First-principles data

CeP2Se6 [P42/m, tetragonal] by r2SCAN+rVV10 => electron effective mass mn* (density of states) 23 m_e, effective density of states at the conduction band edge at 300 K 2.7e+21 per cm³, splitting between the lowest and second-lowest conduction bands 0.00 eV, effective mass of holes 2.4 m_e, hole density-of-states effective mass 5.1 m_e, Nv at 300 K 2.9e+20 per cm³
K3Ca2PaS6 [C2/m] by r2SCAN+rVV10 => electron effective mass mn* (density of states) 21 m_e, effective density of states at the conduction band edge at 300 K 2.4e+21 per cm³, splitting between the lowest and second-lowest conduction bands 0.16 eV, effective mass of holes 3.8 m_e, hole density-of-states effective mass 9.2 m_e, Nv at 300 K 7e+20 per cm³
AsBa6NP2 [P21/c, monoclinic] by r2SCAN+rVV10 => electron effective mass mn* (density of states) 0.33 m_e, effective density of states at the conduction band edge at 300 K 4.7e+18 per cm³, splitting between the lowest and second-lowest conduction bands 0.60 eV, effective mass of holes 1.4 m_e, hole density-of-states effective mass 2.8 m_e, Nv at 300 K 1.2e+20 per cm³
yaroshevskite (Cl2Cu9O18V4) by r²SCAN => electron effective mass mn* (density of states) 4.6 m_e, effective density of states at the conduction band edge at 300 K 2.4e+20 per cm³, splitting between the lowest CB and the next like-spin CB 0.16 eV, opposite-spin CB edge relative to the overall CB minimum 0.08 eV, effective mass of holes 6.2 m_e, hole density-of-states effective mass 5.0 m_e
Cs2H8Mg3 [C2/m, monoclinic] by r²SCAN => electron effective mass mn* (density of states) 0.53 m_e, effective density of states at the conduction band edge at 300 K 9.6e+18 per cm³, splitting between the lowest and second-lowest conduction bands 0.90 eV, effective mass of holes 1.6 m_e, hole density-of-states effective mass 3.4 m_e, Nv at 300 K 1.6e+20 per cm³
CdZn3Se4 [P-43m] by r²SCAN => electron effective mass mn* (density of states) 0.12 m_e, effective density of states at the conduction band edge at 300 K 1.1e+18 per cm³, splitting between the lowest and second-lowest conduction bands 1.76 eV, effective mass of holes 0.75 m_e, hole density-of-states effective mass 2.2 m_e, Nv at 300 K 8.3e+19 per cm³
Cl14K6V3 [P3, trigonal] by r2SCAN+U+rVV10 => electron effective mass mn* (density of states) 2.1 m_e, effective density of states at the conduction band edge at 300 K 7.4e+19 per cm³, splitting between the lowest CB and the next like-spin CB 0.13 eV, opposite-spin CB edge relative to the overall CB minimum 0.90 eV, hole density-of-states effective mass 10 m_e, Nv at 300 K 8.2e+20 per cm³
Cu2O19Rb2Si8 [P21/m, monoclinic] by r²SCAN => electron effective mass mn* (density of states) 23 m_e, effective density of states at the conduction band edge at 300 K 2.7e+21 per cm³, splitting between the lowest CB and the next like-spin CB 0.00 eV, hole density-of-states effective mass 24 m_e, Nv at 300 K 3e+21 per cm³, valence-band separation Ev1 − Ev2 within the VBM spin channel 0.00 eV
Cd2PdF8 [C2/m] by r²SCAN => electron effective mass mn* (density of states) 9.1 m_e, effective density of states at the conduction band edge at 300 K 6.9e+20 per cm³, splitting between the lowest and second-lowest conduction bands 0.19 eV, effective mass of holes 4.8 m_e, hole density-of-states effective mass 10 m_e, Nv at 300 K 8e+20 per cm³
PbS4Sn3 [Pm, monoclinic] by r2SCAN+rVV10 => electron effective mass mn* (density of states) 0.42 m_e, effective density of states at the conduction band edge at 300 K 6.8e+18 per cm³, splitting between the lowest and second-lowest conduction bands 0.62 eV, effective mass of holes 0.23 m_e, hole density-of-states effective mass 0.44 m_e, Nv at 300 K 7.2e+18 per cm³
AuRbS2SeU [Cmcm, orthorhombic] by r2SCAN+rVV10 => electron effective mass mn* (density of states) 5.1 m_e, effective density of states at the conduction band edge at 300 K 2.9e+20 per cm³, splitting between the lowest CB and the next like-spin CB 0.14 eV, effective mass of holes 3.5 m_e, hole density-of-states effective mass 4.9 m_e, Nv at 300 K 2.7e+20 per cm³
AgBr3Na2 [Immm, orthorhombic] by r2SCAN+rVV10 => electron effective mass mn* (density of states) 0.31 m_e, effective density of states at the conduction band edge at 300 K 4.4e+18 per cm³, splitting between the lowest and second-lowest conduction bands 2.93 eV, effective mass of holes 1.4 m_e, hole density-of-states effective mass 7.4 m_e, Nv at 300 K 5.1e+20 per cm³
CsRbCuF4 [Cmcm] by r²SCAN => electron effective mass mn* (density of states) 7.4 m_e, effective density of states at the conduction band edge at 300 K 5.1e+20 per cm³, splitting between the lowest CB and the next like-spin CB 0.15 eV, effective mass of holes 1.8 m_e, hole density-of-states effective mass 3.8 m_e, Nv at 300 K 1.8e+20 per cm³
Ba3H9Li2Na [P-3m1, trigonal] by r²SCAN => electron effective mass mn* (density of states) 0.89 m_e, effective density of states at the conduction band edge at 300 K 2.1e+19 per cm³, splitting between the lowest and second-lowest conduction bands 0.86 eV, effective mass of holes 0.51 m_e, hole density-of-states effective mass 1.1 m_e, Nv at 300 K 2.7e+19 per cm³
AsFO3Rb2 [Pnma, orthorhombic] by r²SCAN => electron effective mass mn* (density of states) 0.51 m_e, effective density of states at the conduction band edge at 300 K 9.2e+18 per cm³, splitting between the lowest and second-lowest conduction bands 1.02 eV, effective mass of holes 5.6 m_e, hole density-of-states effective mass 7.4 m_e, Nv at 300 K 5e+20 per cm³
La3O6Rh [R-3, rhombohedral] by r²SCAN => electron effective mass mn* (density of states) 16 m_e, effective density of states at the conduction band edge at 300 K 1.6e+21 per cm³, splitting between the lowest and second-lowest conduction bands 0.00 eV, effective mass of holes 10 m_e, hole density-of-states effective mass 11 m_e, Nv at 300 K 9.1e+20 per cm³
DyNa2PmTe4 [P2/m, monoclinic] by r2SCAN+rVV10 => electron effective mass mn* (density of states) 0.99 m_e, effective density of states at the conduction band edge at 300 K 2.5e+19 per cm³, splitting between the lowest and second-lowest conduction bands 0.02 eV, effective mass of holes 0.54 m_e, hole density-of-states effective mass 0.99 m_e, Nv at 300 K 2.5e+19 per cm³
C14H11DyN2O11 [P-1] by r2SCAN+rVV10 => electron effective mass mn* (density of states) 5.5 m_e, effective density of states at the conduction band edge at 300 K 3.3e+20 per cm³, splitting between the lowest and second-lowest conduction bands 0.14 eV, effective mass of holes 45 m_e, hole density-of-states effective mass 16 m_e, Nv at 300 K 1.6e+21 per cm³
Cr2MnNa3O6 [C2/m, monoclinic] by r2SCAN+U => electron effective mass mn* (density of states) 13 m_e, effective density of states at the conduction band edge at 300 K 1.2e+21 per cm³, splitting between the lowest CB and the next like-spin CB 1.46 eV, effective mass of holes 21 m_e, hole density-of-states effective mass 16 m_e, Nv at 300 K 1.7e+21 per cm³
LiMnNp2O8 [Cmmm, orthorhombic] by r²SCAN => electron effective mass mn* (density of states) 6.1 m_e, effective density of states at the conduction band edge at 300 K 3.8e+20 per cm³, splitting between the lowest CB and the next like-spin CB 0.34 eV, effective mass of holes 5.9 m_e, hole density-of-states effective mass 15 m_e, Nv at 300 K 1.4e+21 per cm³
Cl6Li2NaPd [P1, triclinic] by r²SCAN => electron effective mass mn* (density of states) 7.4 m_e, effective density of states at the conduction band edge at 300 K 5e+20 per cm³, opposite-spin CB edge relative to the overall CB minimum 0.14 eV, effective mass of holes 8.9 m_e, hole density-of-states effective mass 5.9 m_e, Nv at 300 K 3.6e+20 per cm³
VSiF6 [R-3] by r2SCAN+U => electron effective mass mn* (density of states) 5.1 m_e, effective density of states at the conduction band edge at 300 K 2.9e+20 per cm³, splitting between the lowest CB and the next like-spin CB 0.25 eV, opposite-spin CB edge relative to the overall CB minimum 0.60 eV, hole density-of-states effective mass 40 m_e, Nv at 300 K 6.4e+21 per cm³
C2H8N6O2 [Pna21] by r2SCAN+rVV10 => electron effective mass mn* (density of states) 3.8 m_e, effective density of states at the conduction band edge at 300 K 1.9e+20 per cm³, splitting between the lowest and second-lowest conduction bands 0.00 eV, effective mass of holes 17 m_e, hole density-of-states effective mass 17 m_e, Nv at 300 K 1.8e+21 per cm³
C4H2KN5O6 [P21/c] by r2SCAN+rVV10 => electron effective mass mn* (density of states) 8.5 m_e, effective density of states at the conduction band edge at 300 K 6.2e+20 per cm³, splitting between the lowest and second-lowest conduction bands 0.00 eV, effective mass of holes 23 m_e, hole density-of-states effective mass 15 m_e, Nv at 300 K 1.4e+21 per cm³